Computed values

vdW-DF2 gives C2H5 on an otherwise clean Cu(111) surface (molecularly adsorbed at 1.14 per nm²) a shortest C_ads–Cu_surf bond distance of 2.06 Å.